Simulation summary

PBE predicts that nickel cobalt chloride (Ni2CoCl6) in P-31m has a density of 2.99 g/cm³, an energy above the convex hull of competing phases of 3 meV per atom and an E_coh of 3.22 eV atom⁻¹.